Calculated properties

We ran r²SCAN on Cu₂Ni (Pnma) and found that its imaginary part of the dielectric constant due to interband transitions at 3 eV is 11 and its imaginary part of the dielectric constant due to interband transitions at 5 eV is 5.0.